Calculations on cubic PdSb₂ (palladium diantimonide) (Pa-3, No. 205) with anisotropic Eliashberg theory in r²SCAN yield an anisotropic Eliashberg Tc (r2SCAN) of 0.0 K. Experiment gives it a superconducting temperature of 1.25 K.
With anisotropic Eliashberg theory in r²SCAN, we obtain for tetragonal Tb₄N₃ (I4/mmm, No. 139) an anisotropic Eliashberg Tc (r2SCAN) of 0.3 K.
Calculations on monoclinic Ti₄ScN₅ (C2/m, No. 12) with anisotropic Eliashberg theory in r²SCAN yield an anisotropic Eliashberg Tc (r2SCAN) of 6.3 K.
With anisotropic Eliashberg theory in r²SCAN, we obtain for PrIr3B2 (P6/mmm) an anisotropic Eliashberg Tc (r2SCAN) of 6.3 K.
Calculations on tetragonal Pt₇ScGe₂ (I4/mmm, No. 139) with anisotropic Eliashberg theory in r²SCAN yield an anisotropic Eliashberg Tc (r2SCAN) of 0.0 K.
With anisotropic Eliashberg theory in r²SCAN, we obtain for hexagonal GaNbScC (P-6m2, No. 187) an anisotropic Eliashberg Tc (r2SCAN) of 1.9 K.
With anisotropic Eliashberg theory in r²SCAN, we obtain for Ti2SiN (P63/mmc) an anisotropic Eliashberg Tc (r2SCAN) of 0.0 K.
With anisotropic Eliashberg theory in r²SCAN, we obtain for Dy4PdGa12 (Im-3m) an anisotropic Eliashberg Tc (r2SCAN) of 0.0 K.
Calculations on orthorhombic Zr₅HfN₃ (Cmmm, No. 65) with anisotropic Eliashberg theory in r²SCAN yield an anisotropic Eliashberg Tc (r2SCAN) of 0.9 K.
Calculations on monoclinic CuCa₃Sr (P2₁/m, No. 11) with anisotropic Eliashberg theory in r²SCAN yield an anisotropic Eliashberg Tc (r2SCAN) of 0.0 K.
Calculations on orthorhombic AlHf₄C₂ (Cmcm, No. 63) with anisotropic Eliashberg theory in r²SCAN yield an anisotropic Eliashberg Tc (r2SCAN) of 0.1 K.
With anisotropic Eliashberg theory in r²SCAN, we obtain for monoclinic Sc₆N₅ (C2/m, No. 12) an anisotropic Eliashberg Tc (r2SCAN) of 0.0 K.
Calculations on orthorhombic Zn₂Sm (Imma, No. 74) with anisotropic Eliashberg theory in r²SCAN yield an anisotropic Eliashberg Tc (r2SCAN) of 3.1 K.
With anisotropic Eliashberg theory in r²SCAN, we obtain for monoclinic Ti₈C₂N₃ (C2/m, No. 12) an anisotropic Eliashberg Tc (r2SCAN) of 0.3 K.
With anisotropic Eliashberg theory in r²SCAN, we obtain for rock-salt vanadium carbide an anisotropic Eliashberg Tc (r2SCAN) of 19.7 K. Experiment gives it a superconducting temperature of 3.2 K (NaCl type, after C+ ion implantation).
With anisotropic Eliashberg theory in r²SCAN, we obtain for trigonal Zr₂HfN₃ (P-3m1, No. 164) an anisotropic Eliashberg Tc (r2SCAN) of 13.9 K.